| Formula | Space group | Functional | Formation energy [eV atom⁻¹] |
|---|---|---|---|
| As2 Cs1 Cu3 K2 | R3̄m | PBEsol+D3 | -0.27 |
| As1 Ge1 Na1 | P3m1 | PBEsol+D3 | -0.26 |